PBEsol run on trigonal GaAuSeTe [P3m1, #156], P = 2 GPa finished: volume per atom = 26.9 A^3/atom